Calculations on an Al2O3 monolayer (α-In2Se3 prototype) (relaxed from polar initial positions, fourfold metal on the lower side, sixfold on the upper) with r2SCAN+rVV10 (remark: not checked against measurements; another form is lower than the polar one) yield a valence band maximum relative to the vacuum above (at K) of -9.086 eV. With rev-vdW-DF2 with spin-orbit coupling, we obtain for a bilayer of boron phosphide on MoSSe (Se-Mo-S from the bottom) in AbA Cb stacking (stacking listed bottom to top, anions in uppercase, layers strained to a common in-plane lattice constant) (remark: not checked against measurements) a valence band maximum relative to the vacuum above (at K) of -5.378 eV, a share of the valence band maximum on layer 1 from the bottom of 18 %, a share of the valence band maximum on layer 2 from the bottom of 82 %, a conduction band minimum relative to the vacuum above (at K) of -4.422 eV, a share of the conduction band minimum on layer 1 from the bottom of 8 % and a share of the conduction band minimum on layer 2 from the bottom of 92 %. With PBEsol, we obtain for 2D NbOFCl of NbOI2 type with alternating Cl–F bridge order and metal pairing across Cl (geometry optimization started from a polar phase) (remark: not checked against measurements; another form is lower than the polar one) a valence band maximum relative to the vacuum above of -5.631 eV and a conduction band minimum relative to the vacuum above of -5.034 eV. Calculations on a bilayer of SnSSe (S-Sn-Se from the bottom) in AbC AcB stacking (atomic planes listed from the bottom, A/B/C for anions and a/b/c for cations) with r2SCAN+rVV10 (remark: not checked against measurements) yield a valence band maximum relative to the vacuum above (at Γ) of -6.125 eV, a share of the valence band maximum on layer 1 from the bottom of 100 %, a share of the valence band maximum on layer 2 from the bottom of 0.00 %, a conduction band minimum relative to the vacuum above (at M) of -5.122 eV, a share of the conduction band minimum on layer 1 from the bottom of 11 % and a share of the conduction band minimum on layer 2 from the bottom of 89 %. With r2SCAN+rVV10, we obtain for a 0°-aligned CdBr2 van der Waals bilayer with no lateral offset (AbC AbC) (atomic planes listed from the bottom, A/B/C for anions and a/b/c for cations) (remark: not checked against measurements) a valence band maximum relative to the vacuum above (at Γ) of -7.543 eV, a share of the valence band maximum on layer 1 from the bottom of 50 %, a share of the valence band maximum on layer 2 from the bottom of 50 %, a conduction band minimum relative to the vacuum above (at Γ) of -3.843 eV, a share of the conduction band minimum on layer 1 from the bottom of 50 % and a share of the conduction band minimum on layer 2 from the bottom of 50 %. With r2SCAN+rVV10, we obtain for an antiparallel bilayer of boron phosphide in Ab Ba stacking (atomic planes listed from the bottom, A/B/C for anions and a/b/c for cations) (remark: not checked against measurements) a valence band maximum relative to the vacuum above (at 0.94 of the way from Γ to K) of -5.299 eV, a share of the valence band maximum on layer 1 from the bottom of 50 %, a share of the valence band maximum on layer 2 from the bottom of 50 %, a conduction band minimum relative to the vacuum above (at 0.88 of the way from M to K) of -4.225 eV, a share of the conduction band minimum on layer 1 from the bottom of 50 % and a share of the conduction band minimum on layer 2 from the bottom of 50 %. Calculations on the SnSe2 monolayer supported on a polar α-In2Se3-like In2Te3 monolayer (2×2/√3×√3 stacking, 30° rotation, mismatch taken up by the polar layer, its dipole and fourfold-coordinated side facing SnSe2) with r2SCAN+rVV10 (remark: not checked against measurements; rough, as the gap is nearly or fully closed) yield a valence band maximum relative to the vacuum above (at 0.50 of the way from Γ to K in the supercell's folded zone) of -5.294 eV, a share of the valence band maximum on layer 1 from the bottom of 100 %, a share of the valence band maximum on layer 2 from the bottom of 0.00 %, a conduction band minimum relative to the vacuum above (at Γ in the supercell's folded zone) of -5.296 eV, a share of the conduction band minimum on layer 1 from the bottom of 1 % and a share of the conduction band minimum on layer 2 from the bottom of 99 %. Calculations on a parallel bilayer of CdI2-type ZnBr2 on GaSe in AbbA CaB stacking (sites lettered from the bottom, anions in capitals, strained to a common lattice) with rev-vdW-DF2 (remark: not checked against measurements) yield a valence band maximum relative to the vacuum above of -5.883 eV and a conduction band minimum relative to the vacuum above of -4.075 eV. Calculations on an SnS-type monolayer of Sn2SeTe (Sn and Se above, Sn and Te below) (relaxed from a polar start) with r2SCAN (remark: not checked against measurements) yield a valence band maximum relative to the vacuum above of -4.398 eV and a conduction band minimum relative to the vacuum above of -3.268 eV. Calculations on AgGaP2Se6 monolayer, CuInP2S6 structure type (geometry optimization started from a polar phase) with PBEsol with spin-orbit coupling (remark: not checked against measurements; it has no polar well) yield a valence band maximum relative to the vacuum above (at Γ) of -5.316 eV and a conduction band minimum relative to the vacuum above (at Γ) of -4.359 eV. Calculations on a bilayer of GaSe-type GaInTe2 (Te-Ga-In-Te from the bottom) in AbbA CaaC stacking (atomic planes listed from the bottom, A/B/C for anions and a/b/c for cations) with r2SCAN+rVV10 (remark: not checked against measurements) yield a valence band maximum relative to the vacuum above (at 0.12 of the way from Γ to K) of -5.338 eV, a share of the valence band maximum on layer 1 from the bottom of 43 %, a share of the valence band maximum on layer 2 from the bottom of 57 %, a conduction band minimum relative to the vacuum above (at M) of -4.159 eV, a share of the conduction band minimum on layer 1 from the bottom of 53 % and a share of the conduction band minimum on layer 2 from the bottom of 47 %. With optB86b-vdW, we obtain for an AbC AbC-stacked parallel MgCl2-on-HfS2 heterobilayer (stacking listed bottom to top, anions in uppercase, layers strained to a common in-plane lattice constant) (remark: not checked against measurements) a valence band maximum relative to the vacuum above of -6.392 eV and a conduction band minimum relative to the vacuum above of -5.198 eV.